Q: What does HSE06, on r2SCAN+rVV10's cells give for Ba₂LaGaTe₅ in Cmc2₁?
A: The linear pressure coefficient of Eg from HSE06 is -59 meV per GPa and the HSE06 band gap volume deformation potential is 1.79 eV.